## Pb2HfRuO6 in No. 12
GGA-PBE results
mean Pb-site bond distance (CN = 12): 2.879 angstrom

## V3Mn3Pb2 in No. 6
GGA-PBEsol results
mean Pb-site bond distance (CN = 12): 2.850 angstrom